Computed values

DFT (PBEsol) predicts that TaNbO5 [#10] (remark: doubtful) has an effective mass of electrons of 0.65 mₑ.

DFT (r2SCAN) gives ordered Sc0.75Al0.25N [#11] (remark: doubtful) an effective mass of electrons of 0.31 mₑ.

WC gives α-rhombohedral B (+3.6% shear strain between [1-100] and [0001]) an effective mass of electrons of 0.67 mₑ. Experimentally, unstrained B (β-rhombohedral, R-3m) has an electron mass of 4.5 m_e.

DFT (PBE) predicts that Na2TaNbO6 [R3] (+1% biaxial strain in the (0001) plane) has an effective mass of electrons of 0.75 mₑ.

DFT (PBEsol) predicts that Cs2SnCl3I3 [#160] has an effective mass of electrons of 0.28 mₑ.

rVV10 gives ordered Mo0.5W0.5Te2 [#12] (-1.5% uniaxial strain along [010], other dimensions held) (remark: doubtful) an effective mass of electrons of 0.49 mₑ.

r²SCAN+rVV10 gives Hf2TiO6 [#164] an effective mass of electrons of 2.23 mₑ.

r²SCAN+SOC gives Sc2O3 [Pna21] (remark: doubtful) an effective mass of electrons of 7.31 mₑ.

DFT (PBEsol) predicts that KScTi2O6 [#38] (remark: doubtful) has an effective mass of electrons of 2.17 mₑ.

DFT (PBEsol) gives Pb4Zr2Sb2O13 [#44] an effective mass of electrons of 0.36 mₑ.

DFT (r2SCAN) gives a sheet of SnPtS2Se2 (+2% uniaxial strain in its plane, at right angles to a shortest lattice vector) an effective mass of electrons of 0.47 mₑ.

PBE+U predicts that SrAl2ZrO6 [I-42m] has an effective mass of electrons of 1.29 mₑ.

DFT (PBEsol) gives corundum-type In2O3 [R-3c] (-1.5% uniaxial strain along [0001]) an effective mass of electrons of 0.16 mₑ. Measurements on unstrained In2O3 (Ia-3) find an electron mass of 0.3 m_e (crystalline).

DFT (PBE) predicts that Zn2ScAl3O8 [#166] has an effective mass of electrons of 0.33 mₑ.

DFT (PBEsol) gives RbAlO2 [Fd-3m] (on the lattice of KAlO2) an effective mass of electrons of 0.38 mₑ.

DFT (PBEsol) predicts that wurtzite CdSe has an effective mass of electrons of 0.05 mₑ. In experiments on it, the electron mass is 0.13 m_e (mean value).